Crystal  Symmetry  Case  Theory  Result
Mn2FeCo  No. 25  at 4 GPa  OFR2  volume 10 Å³/atom
Y2ScInN4  Cmmm  -2% uniaxial strain along [010]  SevenNet-l3i5 (machine-learned potential)  lowest optical phonon at the zone centre (negative if imaginary) 99.07 cm⁻¹